DFT results

[GGA-PBEsol] ZrHf3O8 (space group Cmmm), (100) surface, 6.8 Å film: ionization energy = 7.47 eV
[optB88-vdW] TaMoS4 (space group #187), point defect Ga_Mo, 1 in 4: density of states within about 0.4 eV of the Fermi level = 0.574 states/eV per atom
[GGA-PBE] corundum-type In2O3, (0001) facet, 7.4 Å film: ionization energy = 6.59 eV; vs lab value: In2O3 (Ia-3): ionisation energy 8.15 eV
[RPBE] TiRhCoAl (space group #99): calculated band gap = 0.00 eV
[GGA-PBE] body-centered cubic Sr (remark: doubtful): Drude plasma energy (mean over directions) = 2.502 eV
[optB88-vdW] WMoSe3Te (space group #44), point defect V_W^0 (next to 2 Se and 4 Te), 24-atom cell, from the pure elements (remark: doubtful: it includes the strain energy of another functional's geometry): formation energy = 2.29 eV
[GGA-PBE] Ag2AlGaTe4 (space group I-4): volume = 31.5 Å³/atom
[LDA] α-SnO, 2D sheet, 4 layers: calculated smallest direct gap = 1.740 eV; vs lab value: bulk SnO (P4/nmm): smallest direct gap 2.5 eV
[GGA-PBE] PtNiSi2 (space group #26): density of states within about 0.2 eV of the Fermi level = 0.248 states/eV per atom
[MACE-MPA-0 (machine-learned potential)] Mg2Cd4S5Se (space group #156), point defect Ag_Mg (next to 1 S and 3 Se), 1 in 6: substitution energy = 2.77 eV
[GGA-PBE] γ-CuI (space group F-43m), S substituting for I, 1 in 16: lattice constant a = 6.056 Å, mean distance from the doped site to its 4 nearest neighbours = 2.221 Å, change in volume per atom = -2.625 %
[rev-vdW-DF2] InGaS2 (space group #160): hole mass (harmonic mean over directions) = 0.257 m_e